First-principles data

When Ca4Ti4O11 (P1) is calculated with r2SCAN+U, the net magnetic moment μ is 0.00 μB per atom. When a (110)-oriented surface of SrMg3SiN4 (I4_1/a) is calculated with DFT-r2SCAN, the ionisation energy is 2.63 eV. When In4SeS5 (P3m1) is calculated with r2SCAN+rVV10, the modulus of elasticity in shear is 18 GPa and the Young's modulus is 47 GPa. When interstitial H in HgGa4Sb4Te (R3m) is calculated with the study of a defect (r2SCAN, against HSE06's band edges), the defect formation energy for a midgap Fermi level, minimized over the allowed atomic chemical potentials is 1.66 eV.